[r2SCAN] beryllium monoxide (P6_3mc, No. 186): G-modulus = 167 GPa, Young's modulus E = 401 GPa; vs experimental value: BeO (wurtzite, P63mc): shear modulus = 167 GPa, Young's modulus = 310 GPa (ceramic, 298 K)